orthorhombic Ca3RhCu (Pmmn, #59)
functional: rev-vdW-DF2
remark: doubtful
density of states within about 0.2 eV of the Fermi level: 0.555 states/eV per atom

tetragonal ordered In0.25Ga0.75P (P-4m2, #115), neutral antisite P on the In sublattice, 32 atoms per supercell
functional: AM05
calculated widest gap near the Fermi level: 0.384 eV
calculated gap between filled and empty levels: 0.188 eV

tetragonal Rb2PoCl6 (I4/m, #87), (101) surface, thickness t = 17.9 Å
functional: DFT-HSE06
calculated band gap: 4.3 eV

rhombohedral ordered MgSe0.5Te0.5 (R3m, #160), Bi incorporated on the Se sublattice, on 1 of 16 sublattice sites
functional: r2SCAN+rVV10
remark: doubtful: it includes the strain energy of another functional's geometry
substitution energy: 3.5 eV

tetragonal Mg8La (I4/mmm, #139)
functional: optB88-vdW
remark: doubtful: it includes the strain energy of another functional's geometry
energy of formation: -0.1 eV/atom

ZrWMoS6, neutral S vacancy (next to 1 Mo and 2 Zr) in a sheet, 27 atoms per supercell
functional: DFT-PBEsol
work function: 5.6 eV

monoclinic Pd6ZnIn5 (C2/m, #12), (010) surface, thickness t = 13.7 Å
functional: HISS
remark: doubtful
work function: 4.6 eV

ZrRu2Ge2 (I4/mmm)
functional: HISS
bulk modulus: 201 GPa

cubic Rh4Ni3PtGe4 (P-43m, #215)
functional: DFT-PBEsol
energy of formation: -0.4 eV/atom

Ir2Cu3Al3 (P3m1), neutral Al vacancy (9-fold site), 32-atom cell, from the pure elements
functional: DFT-HSE06
remark: doubtful: it includes the strain energy of another functional's geometry
defect formation energy: 2.4 eV

hexagonal Ta2WVS8 (P-6m2, #187), P incorporated on the S sublattice (site 4 of 4), on 1 of 24 sublattice sites
functional: HSE06+D3(BJ)
remark: doubtful
spin polarisation near the Fermi level: -22.47 %
net spin moment of the cell: 8.371 μB

orthorhombic Ba2WO5 (Pnma, #62), Mo incorporated on the W sublattice, on 1 of 4 sublattice sites
functional: r2SCAN+D3(BJ)-ATM
substitution energy: 1.1 eV

tetragonal SrPd4Si4 (I4/m, #87), (100) surface, thickness t = 8.3 Å
functional: HISS
work function: 4.3 eV

Sn3TeSe3 (P21/m), neutral Se-on-Te antisite, 28-atom cell
functional: DFT-r2SCAN
density of states within about 0.4 eV of the Fermi level: 0.333 states/eV per atom

SbAs3N4O4 (P1)
functional: DFT-r2SCAN
density: 4.009 g/cm³
mean distance to the nearest neighbour: 1.760 Å
lattice constant a: 5.081 Å
lattice constant b: 5.091 Å
lattice constant c: 7.488 Å
mean distance from Sb to its 4 nearest neighbours: 1.934 Å

rhombohedral Au2GeSb (R-3m, #166)
functional: DFT-r2SCAN
volume: 21 Å³/atom